formula  symmetry  system  theory  remark  result
Cr2AsSb  Pmn21  (100) surface, 5.5 Å film  DFT-LDA  -  density of states within about 0.2 eV of the Fermi energy 0.579 states/eV per atom; spin polarization near the Fermi level 53.91 %; largest atomic spin magnetic moment 3.625 μB
B1 scandium(III) nitride(001)  -  11.3 Å thick film  DFT (PBE)  -  electron affinity (EA) 3.51 eV
monoclinic LaYNb2O8  C2  neutral O monovacancy (V_O) (site 1 of 4), calculated in a cell of 24 atoms  HSE06@PBE  -  calculated maximum gap around the Fermi energy 3.446 eV; calculated energy gap between occupied and unoccupied states 1.822 eV
monoclinic SbAs3Ta4O16  P2  -  DFT (PBE)  doubtful: the cell and its end members may not have kept one structure  energy relative to the composition-weighted average of AsTaO4 and SbTaO4 in their Pnna forms -1.148 meV/atom
rutile VO2  P42/mnm  neutral O vacancy, 24-atom cell  DFT-LDA  -  density of states within about 0.4 eV of the Fermi energy 0.627 states/eV per atom; spin polarization near the Fermi level 15.55 %; largest atomic spin magnetic moment 0.444 μB
CuPt-ordered In0.5Ga0.5Sb  -  Si replacing In (Si_In), 1-in-7 replacement  RPBE  doubtful  substitution energy 0.79 eV
monoclinic Fe5Co2Ni3  P2/m  Pt replacing Fe (Pt_Fe) (site 2 of 3), doped with 20% platinum  DFT (PBE)  -  density of states within about 0.4 eV of the Fermi energy 0.962 states/eV per atom; spin polarization near the Fermi level -41.31 %; net μ_spin per cell 15.76 μB; largest atomic spin magnetic moment 2.735 μB
rhombohedral LaSc2RuO6  R3  -  DFT (PBEsol)  -  largest atomic spin magnetic moment 0.591 μB
TaAs  I41md  (110) surface, 4.9 Å film  rSCAN  -  calculated band gap 0.00 eV
Pd2BC2  I4/mmm  (110) surface, 4.1 Å film  DFT (PBE)  -  density of states within about 0.2 eV of the Fermi energy 0.501 states/eV per atom
ordered CrOBr0.25Cl0.75  -  free-standing 2D crystal  PBE+U  doubtful  VBM depth below vacuum 6.45 eV
GeSb2Te4  R3m  sheet, 1 layer  rev-vdW-DF2  doubtful  cleavage energy 0.39 J/m²